First-principles data

Crystal & Symmetry & Method & Volume [Å³/atom] \\
\hline
tetragonal Pt$_{5}$Cu$_{2}$Sn & P4/mmm, no. 123 & DFT (r2SCAN) & 14.8 \\